Be3As2 (I-42d) (ion: Be, by: vacancy, directions: 1) was studied in a learned potential (on structures that it relaxed and DFT didn't), where its ML-potential V_Be hopping barrier E_mig for the easiest percolating pathway equals 0.47 eV.